Crystal; Space group; Functional; Remark; Magnetic moment [μB/atom]
Th-Bi compound ThBi; Fm3̄m, #225; r²SCAN+rVV10; -; 0.00
Zr-Pd-Bi compound ZrPd₆Bi; P4/mmm, #123; r²SCAN+rVV10; -; 0.00
Ba₂S₂Se₂Zr; I4/mmm, #139; r²SCAN+rVV10; -; 0.00
potassium palladium phosphide (K₂Pd₃P₂); P2₁/c, #14; DFT (r2SCAN); -; 0.00
uranium platinum germanide (UPtGe); Pnma, #62; DFT (r2SCAN); -; 0.00
indium ruthenium oxide (In₃₁RuO₃₂); I4mm, #107; DFT (r2SCAN); the magnetic order is undecided; 0.02
V2InN; P63/mmc; DFT (r2SCAN); -; 0.00
iron titanium silicide (Fe₂TiSi); Fm3̄m, #225; r²SCAN+rVV10; -; 0.00
ordered Ta₀.₅Nb₀.₅S₂; Pmmn, #59; r²SCAN+D4; -; 0.00
TiGe; Pnma; DFT (r2SCAN); -; 0.00
CoAsP; P21/c; DFT (r2SCAN); -; 0.00
sodium nickel oxide (NaNi₃O₅); Pnma, #62; DFT (r2SCAN); -; 0.00
CuGePS; Pca2₁, #29; r²SCAN+rVV10; -; 0.00
CaFe31; Fm-3m; DFT (r2SCAN); -; 2.56
copper zinc aluminum sulfide (CuZn₂AlS₄); I4̄2m, #121; B3LYP; -; 0.00
barium zinc beryllium oxide (BaZnBe₂O₄); P6̄2c, #190; DFT (r2SCAN); -; 0.00
cubic GeMg₂; -; r²SCAN+rVV10; -; 0.00
aluminum sulfide (AlS); R3m, #160; DFT (r2SCAN); -; 0.00
Ca4B6O13; I-43m; hybrid DFT (HSE06); -; 0.00
Au8Sn3; R-3c; DFT (r2SCAN); -; 0.00
MgO₇P₂Sr; P2₁/c, #14; DFT (r2SCAN); -; 0.00
CsCl-type OSr; -; DFT (r2SCAN); -; 0.00
Ba₅O₂Sb₂; Pnma, #62; hybrid DFT (HSE06); -; 0.00
Ge₆Mn₅Na₃O₂₀; P1̄, #2; r²SCAN+U; -; 0.00